{"formula": "Cu3V2Sb4", "sg": "P6_3/mmc, No. 194", "case": "(11-20) slab", "xc": "DFT-r2SCAN", "surface energy [J/m²]": 0.84}